Computed values

We ran r2SCAN meta-GGA on GaAl₄N₅ (space group No. 82) and found that its atomic volume is 11 Å3/atom.

When Rb₂GdScO₄ (space group No. 13) is calculated with r2SCAN meta-GGA, the atomic volume is 16 Å3/atom.